Calculated properties

With r²SCAN shifted to the HSE06 gap, we obtain for Li₂Y₂NpS₆ in No. 12 a refractive index at 589 nm (nearly perpendicular to the ab plane) of 2.26, a refractive index at 589 nm (at 3° from a) of 2.43 and a refractive index at 589 nm (along b) of 2.43.

Calculations on LiCdScF₆ in No. 163 with r²SCAN shifted to the HSE06 gap yield a refractive index at 589 nm (across c) of 1.52 and a refractive index at 589 nm (along c) of 1.50.

Calculations on CsScP₂SeS₆ in No. 5 with r²SCAN+rVV10 shifted to the HSE06 gap yield a refractive index at 589 nm (perpendicular to the ab plane) of 2.22, a refractive index at 589 nm (along b) of 2.35 and a refractive index at 589 nm (along a) of 2.41.

With r²SCAN+rVV10 shifted to the HSE06 gap, we obtain for KNaZnTe₂ in No. 15 a refractive index at 589 nm (along b) of 2.39, a refractive index at 589 nm (nearly perpendicular to the bc plane) of 2.41 and a refractive index at 589 nm (at 4° from c) of 2.52.

With r²SCAN+U shifted to the HSE06 gap, we obtain for iron tetrapolyvanadate (Fe₂V₄O₁₃) in No. 14 a refractive index at 589 nm (at 42° from c) of 2.15, a refractive index at 589 nm (at 30° from a) of 2.16 and a refractive index at 589 nm (along b) of 2.19.

Calculations on Li2AgBiBr6 in C2 with r²SCAN shifted to the HSE06 gap + spin-orbit coupling yield a refractive index at 589 nm (at 27° from c) of 2.29, a refractive index at 589 nm (at 46° from a) of 2.46 and a refractive index at 589 nm (along b) of 2.49.

With r²SCAN+rVV10 shifted to the HSE06 gap, we obtain for C16H13ClN2O3 in Cc a refractive index at 589 nm (nearly perpendicular to the ab plane) of 1.94, a refractive index at 589 nm (along b) of 2.12 and a refractive index at 589 nm (at 3° from a) of 2.13.

Calculations on KTl₂ReF₈ in No. 10 with r²SCAN shifted to the HSE06 gap yield a refractive index at 589 nm (at 32° from a) of 1.62, a refractive index at 589 nm (along b) of 1.76 and a refractive index at 589 nm (at 36° from c) of 2.31.

Calculations on SrBi₂O₄ in No. 12 with r²SCAN+rVV10 shifted to the HSE06 gap yield a refractive index at 589 nm (at 33° from a) of 2.19, a refractive index at 589 nm (at 36° from c) of 2.22 and a refractive index at 589 nm (along b) of 2.31.

With r²SCAN shifted to the HSE06 gap + spin-orbit coupling, we obtain for YBi7Ti6O24 in P1 a refractive index at 589 nm (at 3° from b) of 2.44, a refractive index at 589 nm (nearly perpendicular to the ab plane) of 2.45 and a refractive index at 589 nm (at 3° from a) of 2.50.

With r²SCAN+U+rVV10 shifted to the HSE06 gap, we obtain for TaVBr₆ in No. 162 a refractive index at 589 nm (across c) of 2.17 and a refractive index at 589 nm (along c) of 2.66.

Calculations on CaSc₂VO₆ in No. 1 with r²SCAN+U shifted to the HSE06 gap yield a refractive index at 589 nm (at 49° from c) of 2.05, a refractive index at 589 nm (at 17° from b) of 2.07 and a refractive index at 589 nm (at 25° from a) of 2.16.

With r²SCAN shifted to the HSE06 gap, we obtain for Sr₂CuF₈ in No. 2 a refractive index at 589 nm (at 34° from c) of 1.58, a refractive index at 589 nm (at 32° from b) of 1.69 and a refractive index at 589 nm (at 29° from a) of 1.89.

Calculations on Li₂SeO₄·H₂O in No. 4 with r²SCAN shifted to the HSE06 gap yield a refractive index at 589 nm (at 51° from a) of 1.56, a refractive index at 589 nm (at 34° from c) of 1.58 and a refractive index at 589 nm (along b) of 1.59.

With r²SCAN+rVV10 shifted to the HSE06 gap, we obtain for FrAu₂As in No. 63 a refractive index at 589 nm (along a) of 4.00, a refractive index at 589 nm (along b) of 2.70 and a refractive index at 589 nm (along c) of 2.90.

With r²SCAN shifted to the HSE06 gap, we obtain for Ba₂AgO₃ in No. 71 a refractive index at 589 nm (along a) of 2.03, a refractive index at 589 nm (along b) of 0.18 and a refractive index at 589 nm (along c) of 2.47.